First-principles data

compound & space group & case & method & result \\
\hline
CuC2N3 & Cmcm & - & HSE06 hybrid DFT & calculated direct band gap 3.62 eV \\
Fe4SnTa2Zn & P4/mmm, no. 123 & - & r²SCAN+rVV10 & magnetic moment 0.0 μB per atom \\
PdPtSe2 & Pmmm, no. 47 & - & r²SCAN+rVV10 & enthalpy of formation -0.3 eV per atom \\
CaF2SiZr & P3m1, no. 156 & (11-20) slab & r2SCAN meta-GGA & valence band maximum below the vacuum level 4.8 eV \\